Task: estimate the hybrid DFT (HSE06) result for Be2SiCN4 in I212121 (remark: doubtful: it includes the strain energy of another functional's geometry).
Answer: E_mix (ref. BeCN2 and BeSiN2, both I-42d) 166.1 meV/atom

Q: What does rMS-RPBEl give for Be4Si3CN8 in No. 5 (remark: doubtful: the cell and its end members may not have kept one structure)?
A: The E_mix (ref. BeCN2 and BeSiN2, both I-42d) is 122.2 meV/atom.